First-principles data

1. heavily doped InGaZnO₄ (R3m) in which 3.1×10²¹ cerium atoms per cm³ replace 25% of the gallium atoms, ordered uncharged dopants in a crystal with separate gallium and zinc layers, r2SCAN-optimized lattice of the undoped material, spin-orbit effects ignored: DFT-r2SCAN (remark: not checked against measurements; its carriers are neither clearly free nor bound) mean energy of the second-lowest majority-spin Ce f level in the conduction band (above the valence band edge) 3.65 eV, bottom of the second-lowest majority-spin Ce f level in the conduction band (above the valence band edge) 3.00 eV, top of the second-lowest majority-spin Ce f level in the conduction band (above the valence band edge) 4.33 eV, filling of the second-lowest majority-spin Ce f level in the conduction band 0.0 %, share on Ce of the second-lowest majority-spin Ce f level in the conduction band 92 %
2. β-Ga2O3 (C2/m) with Ce on 8.33% of the Ga sites (3.2×10²¹ cm⁻³), periodic array of neutral dopants, site beside 6 O, at the undoped r2SCAN lattice, no spin-orbit coupling: TASK on r²SCAN geometries (remark: not checked against measurements; dopant states pin the Fermi level, so the carrier count is an estimate; the valence band edge is ill-defined) mean energy of the second-lowest majority-spin Ce f level in the conduction band (above the valence band edge) 5.90 eV, bottom of the second-lowest majority-spin Ce f level in the conduction band (above the valence band edge) 5.55 eV, top of the second-lowest majority-spin Ce f level in the conduction band (above the valence band edge) 6.18 eV, filling of the second-lowest majority-spin Ce f level in the conduction band 0.0 %, share on Ce of the second-lowest majority-spin Ce f level in the conduction band 95 %
3. InGaZnO4 (R3m) with Ce on 25% of the In sites (3.1×10²¹ cm⁻³), crystal with Ga and Zn in separate layers, periodic array of neutral dopants, at the undoped r2SCAN lattice, no spin-orbit coupling: TASK on r²SCAN geometries (remark: not checked against measurements; dopant states pin the Fermi level, so the carrier count is an estimate) mean energy of the second-lowest majority-spin Ce f level in the conduction band (above the valence band edge) 4.62 eV, bottom of the second-lowest majority-spin Ce f level in the conduction band (above the valence band edge) 4.55 eV, top of the second-lowest majority-spin Ce f level in the conduction band (above the valence band edge) 4.64 eV, filling of the second-lowest majority-spin Ce f level in the conduction band 0.0 %, share on Ce of the second-lowest majority-spin Ce f level in the conduction band 92 %
4. heavily cerium-doped β-Ga₂O₃ (C2/m) with dopants occupying 4.17% of the gallium sites (1.6×10²¹ atoms/cm³), ordered array of neutral impurities, 6 nearest-neighbor O, pure host's r2SCAN lattice, local symmetry Cs, spin-orbit coupling neglected: DFT-r2SCAN (remark: not checked against measurements; dopant states pin the Fermi level, so the carrier count is an estimate) mean energy of the second-lowest majority-spin Ce f level in the conduction band (above the valence band edge) 5.13 eV, bottom of the second-lowest majority-spin Ce f level in the conduction band (above the valence band edge) 4.74 eV, top of the second-lowest majority-spin Ce f level in the conduction band (above the valence band edge) 5.39 eV, filling of the second-lowest majority-spin Ce f level in the conduction band 0.0 %, share on Ce of the second-lowest majority-spin Ce f level in the conduction band 91 %